Simulation summary

When pentatitanium trisilicide in P63/mcm is calculated with revPBE+D3, the formation energy is -0.89 eV per atom. In experiments on it, the formation enthalpy is -0.75 eV/atom (hexagonal). When Li3N in P6/mmm is calculated with HSE06, the lattice constant a is 3.596 Å and the lattice constant c is 3.844 Å. Experiment gives Li3N (P6/mmm) a = 3.652, c = 3.866 Å (hexagonal).